Simulation summary

Q: What does r²SCAN give for rhombohedral Fe8Si in R-3, #148?
A: The calculated band-gap energy is 0.00 eV.

Task: estimate the HSE result for Li2SiTeO6 in R3.
Answer: calculated band-gap energy 5.56 eV